First-principles data

Crystal	Space group	Functional	Result
Mo<sub>2</sub>FePt	#123	r²SCAN	largest local spin moment inside an integration sphere 2.23 Bohr magnetons
Sc<sub>3</sub>Zr<sub>2</sub>Fe<sub>2</sub>	#12	r²SCAN	resistivity × MFP, worst axis 39.4 ×10⁻¹⁶ Ω m²